Computed values

Q: What does LDA give for Pb5S2SeTe2 in I4mm?
A: The average volume per atom is 29.0 Å³/atom.

Task: estimate the r2SCAN+rVV10 result for Pt3S8Sn in C2/m (-2.4% biaxial strain parallel to (100)).
Answer: electron effective mass m* 0.45 m0

Q: What does SOGGA give for F5GaPb in C2/c?
A: The formation energy from the elements is -2.48 eV atom⁻¹.

Q: What does SevenNet-0 (machine-learned potential) give for Al2B3Ga2N7 in Imm2?
A: The B0 is 254 GPa.

Q: What does AM05 give for SrNiS3 in P63/mmc?
A: The formation energy from the elements is -0.98 eV atom⁻¹.

Task: estimate the r2SCANh result for BaGeNa2SSe3 in P1.
Answer: theoretical electronic band gap 2.82 eV

Task: estimate the r2SCAN+D3(BJ) result for FeTaTe3 in P21/m (no spin).
Answer: D(E) averaged from about 0.2 eV below to about 0.2 eV above EF 0.583 states/eV per atom

Q: What does LDA give for Cd2OSe in I-42d (at 8 GPa)?
A: The theoretical electronic band gap is 0.00 eV.

Q: What does WC give for Al3CuPt in Imm2?
A: The theoretical electronic band gap is 0.00 eV.

Task: estimate the GGA-PBEsol result for Co2Cu5Ni5 in C2/m (+1.5% biaxial strain parallel to (001)) (remark: doubtful: the average over energy may be far from the value at the Fermi level itself, and can even change the other way).
Answer: D(E) averaged from about 0.4 eV below to about 0.4 eV above EF 1.113 states/eV per atom

Q: What does HSE give for Rh3Ti in P63/mmc?
A: The theoretical electronic band gap is 0.00 eV.
When Rh3Ti (Pm-3m) is measured, the band gap is 0 eV (a metal, no gap).

Task: estimate the GGA-PBEsol result for Na2PtS2 in Immm (uniaxial [010] strain of -0.8%).
Answer: theoretical min. direct gap 1.487 eV